Calculated properties

Formula	Functional	Remark	Result
non-crystalline gallium-germanium-selenium (25 at.% Ga, 10 at.% Ge and 65 at.% Se)	r2SCAN with HSE06's shift	a learned potential made the glass	refractive index at 1550 nm 2.557
non-crystalline Zn28.8Ga16.9O54.2	r2SCAN with HSE06's shift	a learned potential made the glass	refractive index at 633 nm 1.960